{"compound": "monoclinic InGa₄AlSb₆", "space_group": "Pm, No. 6", "system": "neutral Ga vacancy (site 3 of 4), 24-atom cell, from the pure elements", "method": "GGA-PBEsol", "remark": "doubtful", "formation energy [eV]": 2.0}
{"compound": "tetragonal V₅B₂C", "space_group": "I4/mcm, No. 140", "system": "neutral B self-interstitial, 32-atom cell, from the pure elements", "method": "r²SCAN", "formation energy [eV]": 0.6}
{"compound": "Pt3PdSe8", "system": "neutral Pt-on-Pd antisite in a sheet, 48-atom cell, from the pure elements", "method": "r2SCAN+rVV10", "formation energy [eV]": -0.5}
{"compound": "tetragonal MgRh₄Ge₆", "space_group": "I4̄2m, No. 121", "system": "neutral Ge vacancy (site 2 of 2), 33-atom cell, from the pure elements", "method": "GGA-PBEsol", "formation energy [eV]": 2.4}
{"compound": "monoclinic ordered InP₀.₆As₀.₂Sb₀.₂", "space_group": "Cm, No. 8", "system": "neutral interstitial O atom, 30-atom cell, from the pure elements", "method": "HSE", "formation energy [eV]": -1.3}
{"compound": "tetragonal Ca₂AlO₄", "space_group": "I4/mmm, No. 139", "system": "neutral O vacancy (next to 2 Al), 35-atom cell, from the pure elements", "method": "MACE-MPA-0 (machine-learned potential)", "formation energy [eV]": -0.3}
{"compound": "tetragonal GaBP₂", "space_group": "P4̄m2, No. 115", "system": "neutral interstitial Kr atom, 32-atom cell, from the pure elements", "method": "DFT-LDA", "remark": "doubtful: it includes the strain energy of another functional's geometry", "formation energy [eV]": 6.0}
{"compound": "tetragonal Pt₂PdAl", "space_group": "P4/mbm, No. 127", "system": "neutral Pd-on-Al antisite, 32-atom cell, from the pure elements", "method": "PET-OMat-S (machine-learned potential)", "formation energy [eV]": 3.1}
{"compound": "Ba5GaSi2", "space_group": "I4/mcm", "system": "neutral Ba vacancy (13-fold site), 32-atom cell, from the pure elements", "method": "GGA-PBEsol", "formation energy [eV]": 1.4}
{"compound": "monoclinic ordered Ge₁.₅Si₃.₅C", "space_group": "Cm, No. 8", "system": "neutral Ge vacancy (next to 4 Si), 36-atom cell, from the pure elements", "method": "PET-OMat-S (machine-learned potential)", "formation energy [eV]": 2.0}
{"compound": "rhombohedral ordered Cd₀.₄Zn₀.₆Te", "space_group": "R3m, No. 160", "system": "neutral Cd vacancy (site 1 of 2), 40-atom cell, from the pure elements", "method": "SevenNet-l3i5+D3(BJ) (machine-learned potential)", "formation energy [eV]": 1.2}
{"compound": "tetragonal BaMg₄Ge₃", "space_group": "P4/mmm, No. 123", "system": "neutral Mg vacancy, 32-atom cell, from the pure elements", "method": "GGA-PBEsol", "formation energy [eV]": 1.3}
{"compound": "SrPt3Ga2", "space_group": "P6/mmm", "system": "neutral H interstitial, 36-atom cell, from the pure elements", "method": "SG4", "remark": "doubtful: it includes the strain energy of another functional's geometry", "formation energy [eV]": 0.2}
{"compound": "rhombohedral Cs₅CuBi₂", "space_group": "R3̄m, No. 166", "system": "neutral Cs vacancy (14-fold site), 32-atom cell, from the pure elements", "method": "optB88-vdW", "remark": "doubtful: it includes the strain energy of another functional's geometry", "formation energy [eV]": 1.2}
{"compound": "orthorhombic YSO", "space_group": "Cmce, No. 64", "system": "neutral Y vacancy, 36-atom cell, from the pure elements", "method": "r²SCAN", "formation energy [eV]": 10.3}
{"compound": "tetragonal Sr₂AuAl₇", "space_group": "P4mm, No. 99", "system": "neutral Au self-interstitial, 40-atom cell, from the pure elements", "method": "OFR2", "remark": "doubtful: it includes the strain energy of another functional's geometry", "formation energy [eV]": 1.0}
{"compound": "trigonal ordered Mg₂Sn₁.₅Ge₁.₅O₈", "space_group": "P3m1, No. 156", "system": "neutral interstitial H atom, 26-atom cell, from the pure elements", "method": "DFT-LDA", "remark": "doubtful: it includes the strain energy of another functional's geometry", "formation energy [eV]": 0.4}
{"compound": "monoclinic La₄GePTe₂", "space_group": "P2/m, No. 10", "system": "neutral La vacancy (next to 1 Ge, 2 P and 3 Te), 32-atom cell, from the pure elements", "method": "r²SCAN", "formation energy [eV]": 4.0}
{"compound": "hexagonal TaNi₆Ga", "space_group": "P6̄m2, No. 187", "system": "neutral interstitial O atom, 24-atom cell, from the pure elements", "method": "HSE", "remark": "doubtful: it includes the strain energy of another functional's geometry", "formation energy [eV]": -0.3}
{"compound": "Ge4Si", "space_group": "I41/amd", "system": "neutral Ge-on-Si antisite, 50-atom cell, Si-rich", "method": "r2SCAN+rVV10", "formation energy [eV]": 0.0}
{"compound": "Pt2AuCu9", "space_group": "P4/mmm", "system": "neutral Pt vacancy, 48-atom cell, from the pure elements", "method": "MACE-MPA-0 (machine-learned potential)", "formation energy [eV]": 1.8}
{"compound": "tetragonal Al₆PAs₅", "space_group": "P4̄m2, No. 115", "system": "neutral Al vacancy (site 2 of 3), 48-atom cell, from the pure elements", "method": "GGA-PBEsol", "remark": "doubtful: the cell, or its vacuum, may be too small for this result", "formation energy [eV]": 3.5}
{"compound": "monoclinic Ba₂OsHO₆", "space_group": "Cm, No. 8", "system": "neutral O vacancy (site 5 of 5), 30-atom cell, from the pure elements", "method": "GGA-PBEsol", "remark": "not the ground state; doubtful: the cell isn't fully relaxed", "formation energy [eV]": 2.4}
{"compound": "rhombohedral La₂YLuO₆", "space_group": "R3, No. 146", "system": "neutral O self-interstitial, 30-atom cell, from the pure elements", "method": "r²SCAN", "formation energy [eV]": 0.4}
{"compound": "rhombohedral CdAl₄P₄Se", "space_group": "R3m, No. 160", "system": "neutral P-on-Al antisite (site 1 of 4), 40-atom cell, from the pure elements", "method": "PET-OMat-S (machine-learned potential)", "formation energy [eV]": 2.7}
{"compound": "tetragonal MgTiZn₆", "space_group": "P4/mmm, No. 123", "system": "neutral Mg-on-Ti antisite, 32-atom cell, from the pure elements", "method": "PET-MAD-S 1.6 (machine-learned potential)", "formation energy [eV]": 0.9}
{"compound": "monoclinic WGeAs", "space_group": "C2/m, No. 12", "system": "neutral Ge vacancy, 36-atom cell, from the pure elements", "method": "BEEF-vdW", "remark": "doubtful: it includes the strain energy of another functional's geometry", "formation energy [eV]": 2.9}
{"compound": "trigonal Ti₆PdSb₂", "space_group": "P31m, No. 157", "system": "neutral Ti vacancy (13-fold site), 27-atom cell, from the pure elements", "method": "DFT-LDA", "remark": "doubtful: it includes the strain energy of another functional's geometry", "formation energy [eV]": 2.4}
{"compound": "tetragonal TiNbGa₆", "space_group": "P4/mmm, No. 123", "system": "neutral Nb vacancy, 32-atom cell, from the pure elements", "method": "GGA-PBEsol", "formation energy [eV]": 1.8}
{"compound": "monoclinic In₂Ga₃AlAs₆", "space_group": "P2, No. 3", "system": "neutral As vacancy (next to 2 Ga and 2 In), 24-atom cell, from the pure elements", "method": "PET-OMat-S (machine-learned potential)", "formation energy [eV]": 2.2}
{"compound": "trigonal Fe₂Ni₇", "space_group": "P3̄1m, No. 162", "system": "neutral Ni-on-Fe antisite, 27-atom cell, Ni-rich", "method": "PET-OMat-S (machine-learned potential)", "formation energy [eV]": -0.3}
{"compound": "tetragonal CaLa₂Zn", "space_group": "P4/mmm, No. 123", "system": "neutral Ca vacancy, 32-atom cell, from the pure elements", "method": "HSE", "remark": "doubtful: it includes the strain energy of another functional's geometry", "formation energy [eV]": 1.4}